Calculated properties

At the r²SCAN level, an O atom (bonded to 1 In and 2 Ga; to 2 Ga without the defect; 3.34 Å from the defect) at interstitial H (charge -1; as a hydroxyl; nearest metals Ga at 2.4 Å, In at 2.6 Å, Ga at 2.6 Å, Ga at 2.9 Å and In at 3.2 Å) in amorphous In-Ga oxide (In:Ga = 1:5) (remark: not checked against measurements; a learned potential made the glass; metals trap two of the electrons, and in HSE06 such forms are almost never as stable as charge +1; includes a lasting rearrangement of the glass; without the cell's charged background, about 0.2 eV higher per unit of positive charge; with the core hole its sign may differ) shows an O 1s binding energy shift without final-state effects, relative to the O average in the defect-free film of -1.01 eV and an initial-state oxygen 1s core-electron binding energy minus that of the same atom without the defect of 0.02 eV.

According to DD-r2SCAN, a N_As-V_As pair in zinc-blende gallium arsenide (M_tot = 1 μ_B at q = 0, M_tot = 0 μ_B at q = -1, metastable state at q = 0) (remark: one charge is never the lowest (negative U); from an extrapolated curve; such values missed their lab check) has an E(q = 0, Req of q = -1) − E(q = 0, Req of q = 0) of 0.58 eV.

At the r2SCAN+rVV10 level, the reaction O-H* + O-Hf(C5H5)(NMe2)2* → (O)2Hf(C5H5)(NMe2)* + HNMe2 (later ligand exchange; following O-H* + HfCp(NMe2)3 → O-Hf(C5H5)(NMe2)2* + HNMe2; the grafted Hf is bonded to one O of the surface) on a-Ta2O5 at a surface coverage of 4.7 OH/nm² (cell area 1.27 nm²) (remark: one patch of a glass that a learned potential made; the starting surface has a lower form) shows a highest occupied level of the slab relative to the vacuum level before the reaction of -5.38 eV, an E_LUMO of the slab vs. vacuum (before the step) of -2.60 eV, a Δμ⊥ per cell (TS minus unreacted surface, positive toward vacuum) of 0.22 e Å and a Hirshfeld charge on the reacting O atom in the transition state of -0.39 e.

At the transition-state theory on rev-vdW-DF2//r2SCAN+rVV10 level, the reaction CH3* → CH2* + H* (decomposition of an adsorbed fragment; the group's H moves to a surface N atom that is three or more bonds from its site, and its C atom bonds to a surface In atom that is two bonds from its site) at two bonded surface atoms (In-CH3 and N-H) on otherwise clean InN(11-20) (1.40 nm² cell) (remark: r2SCAN+rVV10 missed its lab check on barriers) shows a log₁₀ of the first-order rate constant for barrier crossing at 400 °C, in s⁻¹ of 4.3, a log₁₀ of the first-order rate constant for barrier crossing at 550 °C, in s⁻¹ of 5.9 and a log₁₀ of the first-order rate constant for barrier crossing at 700 °C, in s⁻¹ of 7.0.

According to RPBE at r2SCAN's lattice, an Al_Y-Hf_Y pair in C-type yttrium oxide (charge state +1, C1 symmetry) (remark: the structure may be metastable in r2SCAN) has a ⟨d(Al–O)⟩ over 3 O neighbors of the defect Al of 1.844 Å.

According to rev-vdW-DF2, COOH on Ru(0001) with 11.8 preadsorbed F atoms per nm² (supercell area of 1.02 nm²) has a shortest O–Ru bond length between adsorbate and surface of 2.12 Å, a shortest C–Ru bond length between adsorbate and surface of 2.07 Å, a largest O-C bond length inside the adsorbate of 1.28 Å and an O–H bond distance in the adsorbate of 1.01 Å.

According to dielectric-dependent range-separated hybrid r2SCAN, an isolated F adatom on a freestanding 2H-phase WS2 monolayer biaxially stretched by 2% (remark: such values missed their lab check) has a transition level ε(+1/0) measured from the VBM of 0.81 eV, a donor ionization energy (+1/0) of 1.61 eV, an ε(+1/0) − E_vac of -5.51 eV, an acceptor ionization energy (0/−1) of 1.43 eV, a transition level ε(0/−1) measured down from the CBM of 0.99 eV and an ε(0/-1) − E_vac of -4.89 eV.

At the ωB97X-D3(BJ) level, gaseous VPhCl3⁻ (triplet, anion of: trichloro(phenyl)vanadium) shows a Hirshfeld charge on V of 0.27 e, a Hirshfeld charge of the Ph ligand of -0.34 e, a Hirshfeld (stockholder) charge of each Cl atom of -0.31 e, a Hirshfeld Nα − Nβ for the V atom of 1.84, a Hirshfeld α−β population summed over the C6H5 ligand of 0.02 and a Hirshfeld atomic spin population of each Cl of 0.05.